First-principles data

## Zr₃AuC (space group Cmcm), neutral interstitial H, 30-atom cell
r²SCAN results
density of states N(E) averaged over approximately EF ± 0.4 eV: 0.576 states/eV per atom

## Ti₃Mn₅ (space group Im3̄m)
r²SCAN results
volume per atom: 12.3 A^3/atom

## Ti5CrRh4 (space group P4/mmm)
r²SCAN results
formation energy per atom: -0.65 eV atom⁻¹

## Ag2Cu5 (space group R-3m), (11-20) surface, 6.7 Å film
HSE results
remark: doubtful
density of states N(E) averaged over approximately EF ± 0.2 eV: 0.266 states/eV per atom